a-SiO2 with 4.1 F atoms/nm², etch step (*O)2SiF2 + H(g) → (*O)SiF2• + *OH (H• breaking the Si-O back bond, from the O side), site starting with two Si–F bonds (1.56, 1.58 Å) and two Si–O bonds (1.60, 1.61 Å) on one Si, rupture of the 1.61 Å bond, 1.45 nm² per cell by r²SCAN+rVV10 (remark: one patch of a glass that a learned potential made; one site of one small amorphous model; the surface is metastable, as it has a lower form) => ZPE correction to E_ads (before reaction) 0.02 eV
W(110) surface with a 1/2 ML (2×1) oxygen overlayer in threefold sites, surface W atom (bonded to O and 10 W, and to O of the adsorbate; 1.2 Å below the adsorbate-free surface's top heavy atom) beside the adsorbed product of the step MeOH → OMe* + H* (MeOH dissociates at a bond to H), θ = 0.88 nm⁻² by r²SCAN on r²SCAN+rVV10 geometries (remark: the product may have lower forms) => net Bader charge of the tungsten atom in the ground state 0.65 e, final-state partial charge on W from Bader analysis, including the charge of the core hole 0.10 e
amorphous In-Zn oxide (In:Zn = 2:1), O atom (neighbours Zn at 2.16 Å (which has 4 O), In at 2.26 Å (6 O), In at 2.32 Å (6 O), In at 2.32 Å (6 O)), defect-free, quenched sample 6, 1 eV broadening, energy scale calibrated to ZnO's measured peak by r²SCAN with half a core hole (remark: not checked against measurements; a learned potential made the glass) => maximum cross-section σ_max of the 1st of 3 O K-edge absorption peaks 1.11 Mb, oxygen K-edge photoabsorption cross section at peak 2 of 3 0.94 Mb, photoabsorption cross-section σ at the 3rd of 3 O K-edge peaks 0.40 Mb
splitting of surface-bound CoCl2 into surface-bound CoCl and Cl on the Co/Si-terminated (100) face of CoSi already carrying 15.4 adsorbed hydrogen atoms per square nanometer, A = 1.17 nm² by harmonic transition-state theory on optB88-vdW//rev-vdW-DF2 (remark: the same calculation in rev-vdW-DF2 missed its lab check on clean surfaces' barriers; the program warned about an electronic state; the barrier may be too high, as the path starts above the reactants' lowest state) => log10 k_b (s⁻¹ per site, unit coverages) at 300 °C 7.6
the reaction cyclo[C(CH2CH3)(SiI)CHCHCHCH]* → (EtCp)* + SiI* on Ni/Si-terminated NiSi(010) (axes b < a < c) by harmonic transition-state theory on rev-vdW-DF2 (remark: this method missed its lab check on barriers) => log10 of the forward rate coefficient in s⁻¹ at 200 °C 2.1, log10 of the forward rate coefficient in s⁻¹ at 300 °C 4.3, log10 of the forward rate coefficient in s⁻¹ at 400 °C 5.8, log10 k_b (s⁻¹ per site, unit coverages) at 300 °C 0.8
(V_N + F) complex near the h-BN/monolayer-MoS2 interface, 1.8 Å into the h-BN from interface 1 by HISS (remark: one site in one model; includes a wider rearrangement of the stack; its depth differs with its charge; the same calculation in HSE06 missed its lab check) => CTL (+2/0) referenced to the VBM of single-layer MoS2 1.48 eV
S substituting for Sc at the coincidence interface of Al3Sc(111) with N-terminated wurtzite AlN(000-1), substitutional at the Sc site under greatest compression, 1.16 nm² per solute, 4:13 supercell matching, rotation 13.9°, in-plane strain in AlN of 3.2% and 3.2% by DFT-r2SCAN (remark: not checked against measurements; an idealized interface, with no sites tried inside the AlN; the solute relaxes over 1 Å off that site) => bulk-to-segregation-site energy difference for the solute, substitutional in bulk Al3Sc as reference (negative = exothermic segregation) -1.58 eV
Mo2C (Pbcn), F trapped at a vacancy of C, F adjacent to 4 Mo and 2 C, including the cost of creating the vacancy, HF as F source with H2 as by-product, elemental reservoir for the removed C by PBEsol on rescaled r²SCAN geometries (remark: not checked against measurements) => solution energy without ZPE correction 3.93 eV, ZPE-corrected solution energy (ZPE from r2SCAN) 3.91 eV
monoclinic Ga2O3, O-Hf pair (O_i–Hf_Ga), q = +1, sites: Ga (6 O at 1.94–2.07 Å) and O (3 Ga at 1.84–1.94 Å) by DFT-r2SCAN => O Bader charge (mean of 2 atoms, 2.9 Å from defect centre) -1.27 e, Bader charge of one Ga atom 3.0 Å from the defect center 1.99 e, Bader charge of one O atom 3.1 Å from the defect center -1.33 e, O Bader charge (mean of 2 atoms, 3.7 Å from defect centre) -1.29 e, Bader charge of one Ga atom 3.9 Å from the defect center 2.00 e, Bader charge of one O atom 4.8 Å from the defect center -1.30 e
amorphous phase of WO3, reaction W-O + H2O → W-OH + H-O of one molecule with one W-O bond, at one 1.69 Å bond picked as typical, with the attacked W bonded to 5 O, and the leaving O to 1 W, at the transition state by r²SCAN+rVV10 (remark: a learned potential made the glass; its cells are open ones, with large voids; the attacked bond doesn't fully break) => magnitude of the imaginary frequency with all other glass atoms fixed 1226 cm-1, distance between the attacked W and the leaving O 1.81 Å, r(W_attacked–O_molecule) 2.11 Å, distance d(O–H) between the molecule's O and the H being transferred 1.29 Å, internuclear distance r from the migrating H to the leaving-group O 1.17 Å
VC (Fm-3m), interstitial B, under 1 bar each of B2H6 and H2, if no compound forms by PBEsol on rescaled r²SCAN geometries (remark: not checked against measurements; run without spin, though r2SCAN would give the crystal moments) => log10 of the boron solubility (atoms per host atom) at 100 °C -14.8, log10 of the boron solubility (atoms per host atom) at 400 °C -6.0
amorphous Si2N2O surface bearing 1.7 NH2, 3.4 OH and 3.4 NH nm⁻², O atom (in C2HF3O2; bonded to C, and to Si of the surface) of reacted CF3COOH (inserted into a surface Si-N bond), θ = 0.85 nm⁻² by PBEsol ΔSCF on r²SCAN+rVV10 geometries (remark: not checked against measurements; one small patch, and a learned potential made the glass; the surface is metastable, as it has a lower form; other products may be lower) => O 1s core-level shift (CLS) from the line of O bound to C in gas-phase CF3COOH -1.95 eV